RbKNaReO<sub>4</sub> in I-4, tetragonal | r2SCAN meta-GGA | computed energy band gap: 2.0 eV
SrCaAg in I4mm, (100) surface, 9.5 Å film | PET-OMat-S (machine-learned potential) | surface formation energy: 0.5 J m-2
Sr2CaPd3Sb4 in P-4m2, neutral Pd-on-Sb antisite (site 2 of 3), 30-atom cell | r2SCAN meta-GGA | D(E) averaged from about 0.4 eV below to about 0.4 eV above E<sub>F</sub>: 0.425 states/eV per atom
Na2CN2 in C2/m, (100) surface, 11.8 Å film | r2SCAN meta-GGA | surface formation energy: 0.7 J m-2
Sr<sub>3</sub>Zr<sub>2</sub>RuO<sub>9</sub> in P4/mmm, tetragonal, Y<sub>Sr</sub> defect (site 1 of 2), site fraction 1/6 | HSE06 hybrid DFT | D(E) averaged from about 0.4 eV below to about 0.4 eV above E<sub>F</sub>: 0.076 states/eV per atom | spin polarization near the Fermi level: -99.11 % | maximum local spin moment: 1.003 Bohr magnetons
Cu2SiTe3 in Fdd2, (010) surface, 12.5 Å film | SCAN+rVV10 (remark: doubtful: it includes the strain energy of another functional's geometry) | surface formation energy: 0.5 J m-2
Ti5PdSb2 in C2/c, Hf substituting for Ti (6-fold site), 1 in 20 | r2SCAN meta-GGA | D(E) averaged from about 0.4 eV below to about 0.4 eV above E<sub>F</sub>: 1.111 states/eV per atom
Zr3CoRh2Cu3Si6 in F222 | MACE-MPA-0 (machine-learned potential) | v<sub>t</sub> (polycrystal): 3.319 km/s | Θ<sub>D</sub> (elastic): 452.1 K